Calculated properties

Calculations on a B dopant on a Sb site (B<sub>Sb</sub>) in ordered AlSb<sub>0.5</sub>As<sub>0.5</sub> (P-4m2) (alloy with an ordered atomic arrangement) with DD-RSH-CAM (remark: not converged with the cell's size; may be too deep) yield a PL band width W(300 K) for electron capture by the -1 state of 0.34 eV.

With HSE06 hybrid DFT, we obtain for Ca on In's site in InAlP2 (P-4m2) (remark: not checked against measurements) a PL band width W(300 K) for electron capture by the 0 state of 0.32 eV.

With DD-RSH-CAM, we obtain for an Ir dopant on an Al site (Ir<sub>Al</sub>) in cubic aluminum phosphide a PL band width W(300 K) for electron capture by the +1 state of 0.29 eV.

Calculations on a Rh dopant on a Be site (Rh<sub>Be</sub>) in bromellite (beryllium oxide) with HSE06 hybrid DFT yield an emission FWHM at 300 K for hole capture in charge state -1 of 0.79 eV.

Calculations on an interstitial P atom (P<sub>i</sub>) in rhombohedral barium titanate with HSE06 hybrid DFT (remark: a lower state may be missing; this method missed its lab check on levels) yield an emission FWHM at 300 K for hole capture in charge state +2 of 0.78 eV.

Calculations on a Pd dopant on a Ga site (Pd<sub>Ga</sub>) in ordered Ga<sub>0.75</sub>Al<sub>0.25</sub>P (P-43m) (alloy with an ordered atomic arrangement) with HSE06 hybrid DFT yield a PL band width W(300 K) for electron capture by the 0 state of 0.25 eV.

With DD-RSH-CAM, we obtain for a Pd dopant on an Al site (Pd<sub>Al</sub>) in ordered In<sub>0.125</sub>Al<sub>0.875</sub>N (Cm) (ordered-alloy cell, site 2a, N coordination number 4, mean interatomic distance to these N atoms 1.91 Å) a PL band width W(300 K) for electron capture by the 0 state of 0.52 eV.

Calculations on a Re dopant on a Mg site (Re<sub>Mg</sub>) in ordered Mg<sub>0.75</sub>Cd<sub>0.25</sub>Te (P-43m) (alloy with an ordered atomic arrangement) with HSE06 hybrid DFT yield a PL band width W(300 K) for electron capture by the +1 state of 0.36 eV.

Calculations on a Hf dopant on a Mg site (Hf<sub>Mg</sub>) in ordered Mg<sub>0.125</sub>Zn<sub>0.875</sub>Se (F-43m) (alloy with an ordered atomic arrangement) with HSE06 hybrid DFT yield an emission FWHM at 300 K for hole capture in charge state +1 of 0.31 eV.

With DD-RSH-CAM, we obtain for a Pt dopant on a Zn site (Pt<sub>Zn</sub>) in ordered Mg<sub>0.5</sub>Zn<sub>0.5</sub>O (Pmc2<sub>1</sub>) (alloy with an ordered atomic arrangement) an emission FWHM at 300 K for hole capture in charge state 0 of 0.76 eV.

Calculations on interstitial Pt in cubic SrTiO3 (Pm-3m) with DD-RSH-CAM (remark: a lower state may be missing; a charge may not be stable; this method missed its lab check on levels) yield a PL band width W(300 K) for electron capture by the +3 state of 0.73 eV.

With DD-RSH-CAM, we obtain for a Bi dopant on a C site (Bi<sub>C</sub>) in silicon carbodiimide nitride (Aea2) (remark: this method missed its lab check on levels) a PL band width W(300 K) for electron capture by the 0 state of 0.65 eV.

With DD-RSH-CAM, we obtain for an interstitial Ru atom (Ru<sub>i</sub>) in tungsten trioxide (P2<sub>1</sub>/c) (remark: a lower state may be missing; a less sure level; this method missed its lab check on levels) a PL band width W(300 K) for electron capture by the +5 state of 0.61 eV.

With HSE06 hybrid DFT, we obtain for an interstitial Ti atom (Ti<sub>i</sub>) in ordered Mg<sub>0.25</sub>Zn<sub>0.75</sub>Se (P-43m) (alloy with an ordered atomic arrangement) (remark: a lower state may be missing; this method missed its lab check on levels) an emission FWHM at 300 K for hole capture in charge state +1 of 0.29 eV.

Calculations on an Au dopant on a B site (Au<sub>B</sub>) in Al<sub>7</sub>BN<sub>8</sub> (Cm) (alloy with an ordered atomic arrangement) with DD-RSH-CAM yield a PL band width W(300 K) for electron capture by the -1 state of 0.58 eV.

With DD-RSH-CAM, we obtain for Ni on Ge's site in cristobalite-like GeSe2 (I-42d) (remark: this method missed its lab check on levels) a PL band width W(300 K) for electron capture by the -1 state of 0.40 eV.

With HSE06 hybrid DFT, we obtain for a Sr dopant on a Ga site (Sr<sub>Ga</sub>) in ordered Ga<sub>0.125</sub>Al<sub>0.875</sub>N (Cm) (alloy with an ordered atomic arrangement) (remark: a lower state may be missing; not checked against measurements) a PL band width W(300 K) for electron capture by the 0 state of 0.61 eV.

Calculations on a vanadium dopant on an Al site in YAG (YAG) (Ia-3d) (substitutional site 16a, coordination number 6 with O ligands, mean bond length at the site 1.92 Å) with HSE06 hybrid DFT (remark: this method missed its lab check on levels) yield a PL band width W(300 K) for electron capture by the +1 state of 0.77 eV.

Calculations on an interstitial C atom (C<sub>i</sub>) in ordered AlSb<sub>0.125</sub>As<sub>0.875</sub> (F-43m) (alloy with an ordered atomic arrangement) with DD-RSH-CAM (remark: a lower state may be missing; this method missed its lab check on levels) yield a PL band width W(300 K) for electron capture by the +1 state of 0.35 eV.

With DD-RSH-CAM, we obtain for an interstitial Ta atom (Ta<sub>i</sub>) in alpha-alumina (R-3c) (remark: a lower state may be missing; the guest may have taken a host atom's site; an unsure finite-size correction; this method missed its lab check on levels) a PL band width W(300 K) for electron capture by the +5 state of 0.90 eV.

With HSE06 hybrid DFT, we obtain for a Mo dopant on an Al site (Mo<sub>Al</sub>) in ordered In<sub>0.25</sub>Al<sub>0.75</sub>P (P-43m) (alloy with an ordered atomic arrangement) an emission FWHM at 300 K for hole capture in charge state 0 of 0.28 eV.

With HSE06 hybrid DFT, we obtain for an Ag dopant on a Zr site (Ag<sub>Zr</sub>) in ordered Hf<sub>0.5</sub>Zr<sub>0.5</sub>O<sub>2</sub> (Cmmm) a PL band width W(300 K) for electron capture by the -2 state of 0.66 eV.

Calculations on a Pt dopant on a Ge site (Pt<sub>Ge</sub>) in alpha-quartz germanium dioxide with HSE06 hybrid DFT yield an emission FWHM at 300 K for hole capture in charge state -1 of 0.66 eV.

Calculations on a Ni dopant on an Al site (Ni<sub>Al</sub>) in ordered Ga<sub>0.25</sub>Al<sub>0.75</sub>P (P-43m) (alloy with an ordered atomic arrangement) with DD-RSH-CAM (remark: this method missed its lab check on levels) yield a PL band width W(300 K) for electron capture by the 0 state of 0.24 eV.